First-principles data

- In2Ir (space group #70), (001) biaxial strain, ε = -3%: HSE06 hybrid DFT computed band gap 0.00 eV
- SnBi2Se2Te2 (space group Imm2): DFT (PBEsol) volume 31.3 Å³/atom
- C3Nb4Ti (space group #194), external pressure of 16 GPa: r2SCAN meta-GGA change in volume -6.246 %
- FePd7 (space group #225), (110) biaxial strain, ε = +1.5%: DFT-LDA energy relative to the unstrained cell 6.617 meV/atom, mean in-plane stress, positive in tension 5.053 GPa